Calculated properties

compound, space group, method, heat of formation [eV per atom]
Cs2BaZn4Ga4Sb8O32, P2, DFT (r2SCAN), -1.77